Calculated properties

Task: estimate the DFT code (LDA) result for ⅔ I + ⅓ OH on Si(111) at +3% strain (remark: counted from the hydrogen-terminated face).
Answer: added surface stress -0.208 N/m

Task: estimate the VASP (PBE) result for fluorine on the Ge(111) surface strained by +0.7% (remark: counted from the hydrogen-terminated face).
Answer: added surface stress -0.916 N/m

Task: estimate the DFT code (LDA) result for ⅓ Br + ⅓ N + ⅓ OH on Ge(111) at +2.5% strain (remark: counted from the hydrogen-terminated face).
Answer: added surface stress 2.80 N/m

Task: estimate the VASP (PBE) result for Si(111) terminated with 2/3 F and 1/3 Cl under +1.2% strain (remark: counted from the hydrogen-terminated face).
Answer: added surface stress -0.265 N/m

Task: estimate the PBEsol result for diamond (111) terminated with 2/3 F and 1/3 N under −1% strain (remark: counted from the hydrogen-terminated face).
Answer: added surface stress 4.16 N/m

Task: estimate the PBEsol result for diamond (111) terminated with 2/3 H and 1/3 OH under −2% strain (remark: counted from the hydrogen-terminated face).
Answer: added surface stress -0.387 N/m

Q: What does PBEsol give for C-face 3C-SiC(111) terminated with 2/3 H and 1/3 Cl under −0.5% strain (remark: counted from the hydrogen-terminated face)?
A: The added surface stress is 0.0570 N/m.

Q: What does our DFT code (LDA) give for F-terminated Si-face 3C-SiC(111) (remark: counted from the hydrogen-terminated face)?
A: The added surface stress is 0.142 N/m.

Q: What does our DFT code (LDA) give for H/SH-modified Si(111) (θ_H = 2/3, θ_SH = 1/3) (remark: counted from the hydrogen-terminated face)?
A: The added surface stress is 0.154 N/m.

Q: What does our DFT code (LDA) give for (2/3 CH₃ + 1/3 SH)/Ge(111) (ε = +1.2%) (remark: counted from the hydrogen-terminated face)?
A: The added surface stress is -0.0807 N/m.

Q: What does VASP (PBE) give for ⅔ H + ⅓ SH on diamond (111) (remark: counted from the hydrogen-terminated face)?
A: The added surface stress is -1.41 N/m.

Q: What does PBEsol give for Si-face 3C-SiC(111) terminated with 2/3 ML CN and 1/3 ML I (remark: counted from the hydrogen-terminated face)?
A: The added surface stress is -5.68 N/m.